Compound	Space group	System	Theory	Result
AgScZrSe<sub>4</sub>	Imma, orthorhombic	at T = 300 K	r2SCAN+rVV10	frequency ω at which the normalized cumulative κ<sub>L</sub> reaches 50% 30 cm^-1; frequency ω at which the normalized cumulative κ<sub>L</sub> reaches 90% 129 cm^-1
tetragonal TbPO<sub>4</sub>	-	-	DFT-r2SCAN	one-dimensional rms displacement of Tb atoms at 0 K 0.029 Å; one-dimensional rms displacement of P atoms at 0 K 0.037 Å; one-dimensional rms displacement of O atoms at 0 K 0.055 Å
ZnInGaTe<sub>2</sub>Se<sub>2</sub>	C2, monoclinic	-	r2SCAN with spin–orbit coupling	undoped thermopower S at 600 K with relaxation time inversely proportional to the DOS -710 uV/K; undoped thermopower S at 900 K with relaxation time inversely proportional to the DOS -569 uV/K
MnSc<sub>2</sub>SnO<sub>6</sub>	R3, rhombohedral	-	r2SCAN+U	spontaneous polarization P<sub>s</sub> 96.6 μC cm⁻²; upper-bound estimate of the polarization reversal barrier E<sub>b</sub> 203 meV atom⁻¹; polar double-well depth (upper bound) 60.2 meV atom⁻¹; upper limit of the intrinsic coercive field 103 MV/cm; energy of the nonpolar reference structure relative to the polar phase 60.2 meV atom⁻¹
GaAl<sub>7</sub>O<sub>12</sub>	R-3, rhombohedral	-	DFT-r2SCAN	clamped-ion dielectric permittivity ε(∞) 3.16; lattice contribution to the static dielectric constant 7.27; refr. index 1.78; optical birefringence 0.011; reflectance R (hν < E<sub>g</sub>) 0.079; electronic polarizability 17.3 Å³ per formula unit
Hf<sub>3</sub>GeO<sub>8</sub>	P-43m, cubic	holes	HSE06 with spin–orbit coupling	thermopower at 900 K for a doping level of 1e+18 cm⁻³ 911 uV/K; thermopower at 900 K for a doping level of 1e+19 cm⁻³ 712 uV/K; thermopower at 900 K for a doping level of 1e+20 cm⁻³ 514 uV/K; thermopower at 900 K for a doping level of 1e+21 cm⁻³ 314 uV/K
CrSbS	P213	-	DFT-r2SCAN	average vibrational frequency of the chromium atoms 215 cm^-1; average vibrational frequency of the antimony atoms 129 cm^-1; average vibrational frequency of the sulfur atoms 253 cm^-1
BaCuIn<sub>3</sub>	I4mm, tetragonal	-	DFT-r2SCAN	Drude plasma frequency in the a direction 5.6 eV; c-axis plasma frequency 4.8 eV